Calculated properties

Crystal  Symmetry  System  Theory  Remark  Result
ruthenium  Fm-3m  Ga_Ru at the (111) intrinsic stacking fault, relative to its site in the bulk  RPBE on rescaled r2SCAN geometries (VASP)  not checked against measurements; the reference site may not be converged  segregation energy in a hexagonally stacked layer 1.1 Å from the fault centre 0.394 eV; E_site at d = 3.2 Å from the fault center (cubic layer) 0.106 eV; E_site at d = 5.4 Å from the fault center (cubic layer) -0.070 eV
Ag  Fm-3m  interstitial B at the intrinsic stacking fault on (111), relative to its lowest site in the bulk  r2SCAN (VASP)  not checked against measurements  site energy at 0.0 Å from the fault center with 6 Ag neighbors -0.134 eV; site energy at 2.4 Å from the fault center with 6 Ag neighbors -0.058 eV; site energy at 4.8 Å from the fault center with 6 Ag neighbors 0.000 eV
aluminum  Fm-3m  N in an interstitial site at the intrinsic (111) stacking fault, relative to its lowest site in the bulk  RPBE on rescaled r2SCAN geometries (VASP)  not checked against measurements  site energy at 0.8 Å from the fault center with 4 Al neighbors -0.032 eV
silicon carbide  F-43m  C_Si at the (111) intrinsic stacking fault, charge 0, relative to its site in the bulk  PBEsol on rescaled r2SCAN geometries (VASP)  not checked against measurements  site energy ΔE in a hexagonal (h) stacking environment, 0.3 Å from the centre of the planar defect towards the cation-terminated face 0.013 eV; E_site (hexagonal stacking, 2.2 Å from the fault midplane toward the anion face) 0.046 eV; E_seg (cubic stacking, 2.8 Å from the fault midplane toward the cation face) -0.020 eV
GaAs  F-43m  Sb on Ga's site at the intrinsic stacking fault on (111), charge 0, relative to its site in the bulk  HSE06 on r2SCAN geometries (VASP)  not checked against measurements  site energy ΔE in a hexagonal (h) stacking environment, 0.4 Å from the centre of the planar defect towards the cation-terminated face -0.250 eV; E_site (hexagonal stacking, 2.9 Å from the fault midplane toward the anion face) -0.053 eV
aluminum nitride  F-43m  S_N at the (111) intrinsic stacking fault, charge +1, relative to its site in the bulk on the polar fault's lower-energy side  HSE06 on r2SCAN geometries (VASP)  not checked against measurements; uncertain by about 0.02 eV from the potential step across the fault  E_site (hexagonal stacking, 0.3 Å from the fault midplane toward the anion face) 0.508 eV; site energy ΔE in a hexagonal (h) stacking environment, 2.2 Å from the centre of the planar defect towards the cation-terminated face 0.151 eV; E_seg (cubic stacking, 4.7 Å from the fault midplane toward the cation face) -0.085 eV
gold  Fm-3m  Pd_Au at the (111) intrinsic stacking fault, relative to its site in the bulk  RPBE on rescaled r2SCAN geometries (VASP)  not checked against measurements  segregation energy in a hexagonally stacked layer 1.2 Å from the fault centre 0.048 eV; E_site at d = 3.6 Å from the fault center (cubic layer) 0.020 eV; E_site at d = 6.0 Å from the fault center (cubic layer) 0.004 eV
Ge  Fd-3m  interstitial Ag at the extrinsic stacking fault on (111), charge +1, relative to its lowest site in the bulk  r2SCAN (VASP)  not checked against measurements  site energy at 0.4 Å from the fault center with 4 Ge neighbors -0.046 eV; site energy at 3.3 Å from the fault center with 6 Ge neighbors -0.240 eV
silicon  Fd-3m  N_Si at the (111) intrinsic stacking fault, charge +1, relative to its site in the bulk  PBEsol on rescaled r2SCAN geometries (VASP)  not checked against measurements  segregation energy in a hexagonally stacked layer 0.4 Å from the fault centre 0.016 eV; segregation energy in a hexagonally stacked layer 2.8 Å from the fault centre 0.044 eV; E_site at d = 3.6 Å from the fault center (cubic layer) 0.000 eV
GaP  F-43m  Sn on P's site at the antiphase boundary on (110), after sliding sideways from the ideal structure, charge -1, relative to its site in the bulk  PBEsol on rescaled r2SCAN geometries (VASP)  not checked against measurements; the reference site may not be converged  site energy ΔE with a coordination shell of 1 P and 3 Ga, 1.0 Å from the central plane of the planar defect -0.501 eV; site energy at 2.9 Å from the fault center with 4 Ga neighbors 0.132 eV
indium arsenide  F-43m  Al_In at the (111) intrinsic stacking fault, charge 0, relative to its site in the bulk  HSE06 on r2SCAN geometries (VASP)  not checked against measurements  site energy ΔE in a hexagonal (h) stacking environment, 0.4 Å from the centre of the planar defect towards the cation-terminated face 0.008 eV; E_site (hexagonal stacking, 3.1 Å from the fault midplane toward the anion face) 0.011 eV; E_seg (cubic stacking, 4.0 Å from the fault midplane toward the cation face) -0.005 eV
Mo  Im-3m  solute Cu on the (110) surface, unreconstructed, with the step along [1-11], on the vicinal (5 4 -1) surface with terraces 11.5 Å wide, one Cu per 8.1 Å of step, relative to Cu in place of a top-layer Mo atom in the terrace's middle  r2SCAN+rVV10 on rescaled PBEsol geometries  not checked against measurements  relative energy of the solute on a step-edge Mo lattice site -0.34 eV; E_site (solute replacing top-layer Mo at the step foot) 0.64 eV; site energy as a step-attached adatom (extra Mo atom referenced to the bulk) -0.28 eV; relative energy of the adatom-on-terrace configuration (additional Mo atom taken at the bulk energy per atom) 0.31 eV
BAs  F-43m  Cd on B's site at the coherent twin boundary on (111), a rotation twin, charge -1, relative to its site in the bulk on the polar fault's lower-energy side  PBEsol on rescaled r2SCAN geometries (VASP)  not checked against measurements; uncertain by about 0.005 eV from the potential step across the fault  E_site (hexagonal stacking, 1.1 Å from the fault midplane toward the anion face) -0.151 eV; E_seg (cubic stacking, 1.7 Å from the fault midplane toward the cation face) -0.134 eV
indium phosphide  F-43m  O_P at the (111) CTB, a rotation twin, charge +1, relative to its site in the bulk on the polar fault's lower-energy side  HSE06 on r2SCAN geometries (VASP)  not checked against measurements; uncertain by about 0.005 eV from the potential step across the fault  site energy ΔE in a hexagonal (h) stacking environment, 1.3 Å from the centre of the planar defect towards the cation-terminated face -0.031 eV; site energy at 2.1 Å from the fault center toward the anion face (cubic stacking) 0.024 eV
scandium trialuminide  Pm-3m  Nb_Sc at the (111) CTB, a mirror twin, relative to its site in the bulk  r2SCAN (VASP)  not checked against measurements; the reference site may not be converged  site energy at 0.0 Å from the fault center with 12 Al neighbors 0.114 eV; site energy at 2.3 Å from the fault center with 12 Al neighbors 0.007 eV; site energy at 4.7 Å from the fault center with 12 Al neighbors 0.054 eV
boron phosphide  F-43m  Cd_B at the (111) CTB, a rotation twin, charge -1, relative to its site in the bulk on the polar fault's lower-energy side  r2SCAN (VASP)  not checked against measurements; uncertain by about 0.005 eV from the potential step across the fault  E_site (hexagonal stacking, 1.0 Å from the fault midplane toward the anion face) -0.201 eV; E_seg (cubic stacking, 1.6 Å from the fault midplane toward the cation face) -0.187 eV; site energy at 3.6 Å from the fault center toward the anion face (cubic stacking) 0.126 eV; E_seg (cubic stacking, 4.3 Å from the fault midplane toward the cation face) 0.022 eV; E_seg (cubic stacking, 6.9 Å from the fault midplane toward the cation face) 0.002 eV